Simulation summary

DFT-r2SCAN predicts that trigonal Rb3Ag2PdF9 (P-3m1) has a site-resolved magnetic moment (Ag) of -0.21 μB and a site-resolved magnetic moment (Pd) of 0.47 μB. r2SCAN+rVV10 shifted to the HSE06 gap gives tetragonal Cs4Hg3Cl10 (I4/mmm) a real part of the refractive index at 589 nm with the electric field perpendicular to c of 2.02 and a n (E ∥ c, λ = 589 nm) of 2.01. r2SCAN+rVV10 predicts that Rb3PdO2 (Pnnm) has a net magnetic moment μ of 0.00 μ_B/atom. DFT-r2SCAN predicts that MnCu5Zn8 (C2) has an average Bader charge of Mn of 0.63 e, an average Bader charge of Cu of -0.22 e and an average Bader charge of Zn of 0.06 e. r2SCAN+rVV10 predicts that orthorhombic LaSc4Te6 (Cmcm) has a ⟨V_Bader⟩(La) of 23.1 Å3, a ⟨V_Bader⟩(Sc) of 12.4 Å3 and a ⟨V_Bader⟩(Te) of 39.0 Å3. DFT-r2SCAN predicts that monoclinic MnCoP2 (P21/m) has a net magnetic moment μ of 0.00 μ_B/atom. DFT-r2SCAN gives cubic MgTiNiCu (F-43m) an atomic volume of 13.8 Å³/atom. r2SCAN + spin-orbit coupling gives trigonal Cd2GeBr6 (P-31m) a SOC-induced valence-band spin splitting of 0.00 meV, a linear-in-k valence-band spin-splitting parameter of 0.00 eV Å, a SOC-induced conduction-band spin splitting of 0.00 meV and a k-linear conduction-band spin-splitting coefficient of 0.00 eV Å. r2SCAN+U predicts that triclinic BiNiCrO5 (P-1) has a 6s orbital population per Bi atom (occupied states) of 1.7, a VBM-referenced center of mass of the occupied Bi 6s partial DOS of -9.45 eV, a 6p orbital population per Bi atom (occupied states) of 1.4, a VBM-referenced center of mass of the occupied Bi 6p partial DOS of -4.78 eV, a 3d orbital population per Ni atom (occupied states) of 8.2 and a VBM-referenced center of mass of the occupied Ni 3d partial DOS of -3.66 eV. DFT-r2SCAN predicts that triclinic Sr14Nb6O29 (P1) has a theoretical density of 4.86 g/cc. r2SCAN+rVV10 gives monoclinic La4BiTe2Se (P2/m) an average interband ε₂ between 800 and 2500 nm of 12. DFT-HSE06 predicts that K2Mg(NH2)4 (P21/c) has a computed min. direct gap of 3.96 eV and a computed E_g (with SOC) of 3.96 eV.